Simulation summary

DFT (r2SCAN) predicts that Ag2HfI6 in R-3 has a hole mass (harmonic mean over directions) of 0.817 m_e. DFT (r2SCAN) predicts that Rb2Pb2S3 in C2/m has a volume of 34.0 Å³ per atom. DFT (r2SCAN) predicts that ordered Zr1.5Hf0.5Cu in P4/mmm has a volume of 19.1 Å³ per atom. DFT (PBEsol) gives AlSbO4 in P2/c a static permittivity of 11.6. In experiments on AlSbO4 (P42/mnm), the static permittivity is 6.3 (ceramic, at 4 GHz). DFT (r2SCAN) predicts that ordered GaP0.8Sb0.2 in I-4 (remark: without LO-TO splitting) has a top optical phonon of 380 cm⁻¹. DFT (PBEsol) predicts that ordered KCaAs0.5P0.5 in P-4m2 has a shear modulus (Hill average) of 12.89 GPa, a Young's modulus (Hill average) of 33.96 GPa, an elastic constant C11 of 47.36 GPa, an elastic constant C12 of 29.55 GPa and an elastic constant C13 of 16.17 GPa. HLE16 gives LiTiRhPb in F-43m a birefringence (extraordinary less ordinary index) of 0.000. SevenNet-l3i5 (machine-learned potential) gives ordered Ta0.25Nb0.75NiGa in P-43m a bulk modulus of 173 GPa.